{"formula": "reaction Ru(PhEt)(chd)* → Ru(chd)* + PhEt* on Ru(10-15)", "case": "PhEt: ethylbenzene, chd: 1,3-cyclohexadiene", "xc": "RPBE//rev-vdW-DF2", "remark": "this method puts whole depositions too far uphill; a bond is so stretched that an adsorbate may be little more than its pieces", "reaction energy (each species adsorbed separately) [eV]": -0.66}
{"formula": "the reaction Mo(CH2CHCH2)Cp(CO)2* + O* → Mo(cyclo[CCHCHCHCH])(CH2CHCH2)(CO)2* + OH* on Mo(321)", "xc": "RPBE//rev-vdW-DF2", "remark": "this method puts whole depositions too far uphill", "reaction energy (each species adsorbed separately) [eV]": -0.22}
{"formula": "amorphous SiO2 with 4.1 OH per nm²", "case": "reaction [C4H10O2Si]H* + Ru(EtCp)2 → [C4H10O2Si]Ru(EtCp)* + EtCpH (Ru(EtCp)2 = bis(ethylcyclopentadienyl)ruthenium) at a full inhibitor layer of butyltrihydroxysilane (bound by Si(nBu)(OH)3 + H* → SiC4H11O2* + H2O; 2.8 per nm²), less one molecule per cell,, 1.45 nm² cell", "xc": "r2SCAN+rVV10", "remark": "not checked against measurements; one patch of a glass that a learned potential made; the slab has a lower form", "reaction energy (from the separated reactants to the adsorbed products) [eV]": 0.09}
{"formula": "CO dissociation (CO* → C* + O*) on Rh(111) with atomic carbon preadsorbed at 4.0 nm⁻²", "case": "1.01 nm² surface supercell", "xc": "optB88-vdW//rev-vdW-DF2", "remark": "not checked against measurements", "reaction energy (each species adsorbed separately) [eV]": 1.76}
{"formula": "reaction Al(CH3CH(CH2)CH3)* + H* → Al* + CH3CH(CH3)CH3* on Al-terminated RuAl(100)", "xc": "r2SCAN+rVV10//rev-vdW-DF2", "remark": "this method puts whole depositions too far uphill", "reaction energy (each species adsorbed separately) [eV]": -0.43}